Simulation summary

formula & symmetry & case & functional & r$_{min}$(Co–N), charge state q = +2 [Å] & off-centre displacement of the Co atom at charge +2 [Å] & r$_{min}$(Co–N), charge state q = -1 [Å] & off-centre displacement of the Co atom at charge -1 [Å] \\
\hline
Al$_{3}$N$_{4}$Y & Cm & Co$_{\mathrm{Y}}$ defect, ordered alloy & DFT (r2SCAN) & 1.75 & 0.02 & 1.98 & 0.07 \\